DFT results

Q: What does a collision-limit estimate on ωB97M-V//PBE0-D3(BJ) with Lindemann falloff give for the gas-phase reaction cod → cyclo[CCH2CH2CHCHCH2CH2CH] + H (cod: 1,5-cyclooctadiene) (remark: not checked against measurements)?
A: The log10 of an upper bound on the rate constant in s⁻¹ (300 °C, in 100 Pa of N2) is -22.4.

Task: estimate the transition-state theory on ωB97M-V//PBE0-D3(BJ) with Lindemann falloff result for the gas-phase reaction Al(CH3CH(CH2)CH3)2(EtCp) → Al(CH3CH(CH2)CH3)(EtCp)(CH3) + CH3CHCH2 (remark: this method missed its lab check on main-group rates; a bond opens before this saddle, over an unknown barrier).
Answer: log10 of an upper bound on the rate constant in s⁻¹ (300 °C, in 100 Pa of N2) -4.0

Task: estimate the a collision-limit estimate on ωB97M-V//PBE0-D3(BJ) with Lindemann falloff result for the gas-phase reaction HN(CH3)2 → CH3NH + CH3 (remark: not checked against measurements).
Answer: log10 of an upper bound on the rate constant in s⁻¹ (300 °C, in 100 Pa of N2) -12.4

Q: What does a collision-limit estimate on CCSD(T)//PBE0-D3(BJ) with Lindemann falloff give for the gas-phase reaction NiO → Ni + O (remark: not checked against measurements; a large T1 diagnostic; the program warned about an electronic state; a ground state's spin is unsure)?
A: The log10 of an upper bound on the rate constant in s⁻¹ (300 °C, in 100 Pa of N2) is -25.7.

Task: estimate the a collision-limit estimate on ωB97M-V//PBE0-D3(BJ) with Lindemann falloff result for the gas-phase reaction AlH2(acac) → AlH(acac) + H (acac: acetylacetonate) (remark: not checked against measurements).
Answer: log10 of an upper bound on the rate constant in s⁻¹ (300 °C, in 100 Pa of N2) -14.9

Q: What does a collision-limit estimate on ωB97M-V//PBE0-D3(BJ) with Lindemann falloff give for the gas-phase reaction Al(N(CH3)2)3 → Al(CH3NCH2)(N(CH3)2)2 + H (remark: not checked against measurements)?
A: The log10 of an upper bound on the rate constant in s⁻¹ (300 °C, in 100 Pa of N2) is -16.2.

Task: estimate the a collision-limit estimate on ωB97M-V//PBE0-D3(BJ) with Lindemann falloff result for the gas-phase reaction CH3CH(CH3)NH2 → CH3CHCH3 + NH2 (remark: not checked against measurements).
Answer: log10 of an upper bound on the rate constant in s⁻¹ (300 °C, in 100 Pa of N2) -13.1

Task: estimate the a collision-limit estimate on PBE0-D3(BJ) with Lindemann falloff result for the gas-phase reaction CH2F2 → CH2F + F (remark: not checked against measurements).
Answer: log10 of an upper bound on the rate constant in s⁻¹ (300 °C, in 100 Pa of N2) -29.9

Q: What does a collision-limit estimate on CCSD(T)//PBE0-D3(BJ) with Lindemann falloff give for the gas-phase reaction AlHCl2 → AlCl2 + H (remark: not checked against measurements)?
A: The log10 of an upper bound on the rate constant in s⁻¹ (300 °C, in 100 Pa of N2) is -19.3.

Task: estimate the a collision-limit estimate on r2SCAN-D4//PBE0-D3(BJ) with Lindemann falloff result for the gas-phase reaction Al(CH3CH(CH3)O)(C2H5)2 → Al(CH3CH(CH3)O)(C2H5)(CH2) + CH3 (remark: not checked against measurements).
Answer: log10 of an upper bound on the rate constant in s⁻¹ (300 °C, in 100 Pa of N2) -9.3

Q: What does a collision-limit estimate on ωB97M(2)//PBE0-D3(BJ) with Lindemann falloff give for the gas-phase reaction CH3N(CH3)CHCHN(CH3)CH3 → 2 CH3N(CH)CH3 (remark: not checked against measurements)?
A: The log10 of an upper bound on the rate constant in s⁻¹ (300 °C, in 100 Pa of N2) is -13.0.

Q: What does a collision-limit estimate on ωB97M-V//PBE0-D3(BJ) with Lindemann falloff give for the gas-phase reaction Al(C2H5)2Br → Al(C2H5)(CH2)Br + CH3 (remark: not checked against measurements)?
A: The log10 of an upper bound on the rate constant in s⁻¹ (300 °C, in 100 Pa of N2) is -12.4.

Task: estimate the a collision-limit estimate on PBE0-D3(BJ) with Lindemann falloff result for the gas-phase reaction IrO3 → IrO2 + O (remark: not checked against measurements).
Answer: log10 of an upper bound on the rate constant in s⁻¹ (300 °C, in 100 Pa of N2) -24.5

Task: estimate the a collision-limit estimate on ωB97M-V//PBE0-D3(BJ) with Lindemann falloff result for the gas-phase reaction Zn(C2H5)(hfac) → Zn(C2H5) + hfac (hfac: hexafluoroacetylacetonate) (remark: not checked against measurements).
Answer: log10 of an upper bound on the rate constant in s⁻¹ (300 °C, in 100 Pa of N2) -18.6

Q: What does a collision-limit estimate on ωB97M-V//PBE0-D3(BJ) with Lindemann falloff give for the gas-phase reaction MoOI3 → MoI3 + O (remark: not checked against measurements)?
A: The log10 of an upper bound on the rate constant in s⁻¹ (300 °C, in 100 Pa of N2) is -35.6.

Task: estimate the a collision-limit estimate on CCSD(T)//PBE0-D3(BJ) with Lindemann falloff result for the gas-phase reaction TiBr3 → TiBr2 + Br (remark: not checked against measurements).
Answer: log10 of an upper bound on the rate constant in s⁻¹ (300 °C, in 100 Pa of N2) -19.8

Task: estimate the a collision-limit estimate on ωB97M(2)//PBE0-D3(BJ) with Lindemann falloff result for the gas-phase reaction CHCCHCCCHCHO → CHCCHCCCH + HCO (remark: not checked against measurements).
Answer: log10 of an upper bound on the rate constant in s⁻¹ (300 °C, in 100 Pa of N2) -10.6

Task: estimate the a collision-limit estimate on ωB97M-V//PBE0-D3(BJ) with Lindemann falloff result for the gas-phase reaction Al(CH2CHCH2)I2 → AlI2 + CH2CHCH2 (remark: not checked against measurements).
Answer: log10 of an upper bound on the rate constant in s⁻¹ (300 °C, in 100 Pa of N2) -6.0

Q: What does a collision-limit estimate on r2SCAN-D4//PBE0-D3(BJ) with Lindemann falloff give for the gas-phase reaction ZrF4 → ZrF3 + F (remark: not checked against measurements)?
A: The log10 of an upper bound on the rate constant in s⁻¹ (300 °C, in 100 Pa of N2) is -41.8.

Task: estimate the a collision-limit estimate on ωB97M-V//PBE0-D3(BJ) with Lindemann falloff result for the gas-phase reaction SiH3I → SiH3 + I (remark: not checked against measurements).
Answer: log10 of an upper bound on the rate constant in s⁻¹ (300 °C, in 100 Pa of N2) -13.9

Q: What does a collision-limit estimate on r2SCAN-D4//PBE0-D3(BJ) with Lindemann falloff give for the gas-phase reaction RhCl(CO)2 → RhCl(CO) + CO (remark: not checked against measurements; spin-orbit coupling is treated only roughly; the products need a change of spin)?
A: The log10 of an upper bound on the rate constant in s⁻¹ (300 °C, in 100 Pa of N2) is -4.7.

Task: estimate the a collision-limit estimate on PBE0-D3(BJ) with Lindemann falloff result for the gas-phase reaction CH2CNH → CH2CN + H (remark: not checked against measurements).
Answer: log10 of an upper bound on the rate constant in s⁻¹ (300 °C, in 100 Pa of N2) -12.4

Q: What does a collision-limit estimate on r2SCAN-D4//PBE0-D3(BJ) with Lindemann falloff give for the gas-phase reaction Si(CH3)3(OC(CF3)(CHC(CF3)(O))) → Si(CH3)3(OC(CF3)(CHCO)) + CF3 (remark: not checked against measurements)?
A: The log10 of an upper bound on the rate constant in s⁻¹ (300 °C, in 100 Pa of N2) is -7.5.

Task: estimate the a collision-limit estimate on ωB97M-V//PBE0-D3(BJ) with Lindemann falloff result for the gas-phase reaction CH3CH2CHCH2 → CH3CHCHCH2 + H (remark: not checked against measurements).
Answer: log10 of an upper bound on the rate constant in s⁻¹ (300 °C, in 100 Pa of N2) -14.8

Task: estimate the a collision-limit estimate on PBE0-D3(BJ) with Lindemann falloff result for the gas-phase reaction Ir(EtCp)(cod) → Ir(cod) + EtCp (cod: 1,5-cyclooctadiene) (remark: not checked against measurements).
Answer: log10 of an upper bound on the rate constant in s⁻¹ (300 °C, in 100 Pa of N2) -21.0

Q: What does a collision-limit estimate on ωB97M-V//PBE0-D3(BJ) with Lindemann falloff give for the gas-phase reaction cyclo[C(CH2CH3)(SiH3)CHCHCHCH] → EtCp + SiH3 (remark: not checked against measurements)?
A: The log10 of an upper bound on the rate constant in s⁻¹ (300 °C, in 100 Pa of N2) is -6.5.

Task: estimate the a collision-limit estimate on PBE0-D3(BJ) with Lindemann falloff result for the gas-phase reaction O2 → 2 O (remark: not checked against measurements).
Answer: log10 of an upper bound on the rate constant in s⁻¹ (300 °C, in 100 Pa of N2) -39.3

Task: estimate the a collision-limit estimate on ωB97M(2)//PBE0-D3(BJ) with Lindemann falloff result for the gas-phase reaction MoO2(acac)2 → MoO2(acac) + acac (acac: acetylacetonate) (remark: not checked against measurements).
Answer: log10 of an upper bound on the rate constant in s⁻¹ (300 °C, in 100 Pa of N2) -8.4

Q: What does a collision-limit estimate on ωB97M-V//PBE0-D3(BJ) with Lindemann falloff give for the gas-phase reaction Si(CH3)3(OH) → Si(CH2)(CH3)2(OH) + H (remark: not checked against measurements)?
A: The log10 of an upper bound on the rate constant in s⁻¹ (300 °C, in 100 Pa of N2) is -21.4.

Task: estimate the a collision-limit estimate on CCSD(T)//PBE0-D3(BJ) with Lindemann falloff result for the gas-phase reaction MoOBr → MoO + Br (remark: not checked against measurements).
Answer: log10 of an upper bound on the rate constant in s⁻¹ (300 °C, in 100 Pa of N2) -26.9

Task: estimate the a collision-limit estimate on CCSD(T)//PBE0-D3(BJ) with Lindemann falloff result for the gas-phase reaction Co(CO)4 → Co(CO)3 + CO (remark: not checked against measurements).
Answer: log10 of an upper bound on the rate constant in s⁻¹ (300 °C, in 100 Pa of N2) 3.4

Q: What does a collision-limit estimate on r2SCAN-D4//PBE0-D3(BJ) with Lindemann falloff give for the gas-phase reaction Mo(PhEt)2 → Mo(PhEt) + PhEt (PhEt: ethylbenzene) (remark: not checked against measurements)?
A: The log10 of an upper bound on the rate constant in s⁻¹ (300 °C, in 100 Pa of N2) is -11.5.